Simulation summary

Compound, Symmetry, System, Method, Result
GaN, -, "N-site As paired with Ga-site Sc (As_N–Sc_Ga), charge +2, spin 1, about Cs symmetry, nucleus: Ga with 3 N at 1.89 to 1.91 Å and 1 As at 2.39 Å, 2.39 Å from the atom with the most spin", HSE06 hybrid DFT, e²qQ/h for ⁶⁹Ga 49.5 MHz; quadrupolar asymmetry parameter ηQ 0.18; N↑ − N↓ in the atom's Voronoi cell 0.059 electrons; net s-electron spin within the atom's projector augmented-wave sphere -0.007 electrons; local p-channel spin population (PAW-sphere projection) 0.027 electrons; d-orbital spin population in the atom's PAW sphere 0.020 electrons
β-Ga2O3, C2/m, "Mg on Ga's site next to Zn on Ga's site, charge -1, spin 1/2, on the Ga site with 4 O at a mean 1.84 Å and the Ga site with 6 O at a mean 2.00 Å, about C1 symmetry, nucleus: Ga with 6 O at 1.94 to 2.10 Å, 3.4 Å from the atom with the most spin", r2SCAN on HSE06 geometries, e²qQ/h for ⁶⁹Ga -12.9 MHz; N↑ − N↓ in the atom's Voronoi cell -0.002 electrons